First-principles data

formula	case	theory	substitution energy [eV]
two-layer pseudowollastonite (CaSiO₃)	Nb incorporated on the Si sublattice (site 1 of 2), 1 out of 6	MACE-MPA-0 (machine-learned potential)	2.55